Computed values

According to DFT-PBEsol, ⅓ Cl + ⅓ H + ⅓ SiH3 on Si(111) at −2.5% strain has a grafting energy (ΔE_graft) of -0.281 eV per site.

At the DFT-r2SCAN level, the LiBaPt(1 0 2) surface [Pnma] shows a surface energy σ of 0.6 J/m².

According to DFT-r2SCAN, SrGeF6 (strontium hexafluorogermanate) [R-3m] has a magnetic moment of 0.0 μB/atom.

According to DFT-r2SCAN, PdAsTe [P2_13] has a volumetric mass density of 7.94 g/cc, an energy relative to the most stable decomposition products of 33 meV atom⁻¹, a crystal binding energy relative to isolated atoms of 3.39 eV per atom and a DOS(EF) of 0.50 per eV per atom.

At the DFT code (PBEsol) level, Si: silicon with 1 Au, 2 C and 2 H added, and 2 Si removed, structure fc0648 shows a total energy change from the initial state of -0.38 eV.

At the VASP (PBEsol with hybrid band edges) level, boron-doped diamond (C) with [B] = 10^19.65 cm⁻³ grown at 1700 °C (remark: an upper limit) shows a log10 of the number of compensating elementary charges per cm³ of 12.

At the DFT-r2SCAN level, RaSrO2 [Fd-3m] shows a magnetic moment of 0.0 μB/atom.

According to DFT-PBEsol, 20 µm of 2H-AlGa3N4, doped to 4e15 cm⁻³ has a formation energy with respect to the binary compounds of 4.1 meV atom⁻¹.